DFT-HSE06 gives interstitial O in 2H-MoSe2 (space group P63/mmc) (remark: this charge state isn't settled) a shortest O–Mo bond length, q = -2 of 1.98 Å.